DFT results

HgMg3TeSe3 in R3m by LAK -> energy of mixing ΔE_mix (reference states: HgMg3Se4 and HgMg3Te4, both in space group P-43m) 13.87 meV atom⁻¹